Simulation summary

compound, space group, case, theory, remark, in-plane (⊥ c) lattice thermal conductivity at 300 K [W/m·K], c-axis lattice thermal conductivity κ_L at 300 K [W/m·K]
4H-carborundum, P6₃mc, "Co atom occupying a C lattice site (Co_C), 4H polytype, Co displaced from the quasi-cubic C site into a vacancy-interstitial-like configuration, q = -1, defect density 1e20 cm^-3, without phonon-carrier scattering", PBEsol (partly with r2SCAN force constants) + T-matrix and Boltzmann transport, "the same calculation in r2SCAN missed its lab check on dopants that give free carriers; the defect's scattering is probably a little low; from a small supercell, whose images affect the defect strongly", 133, 129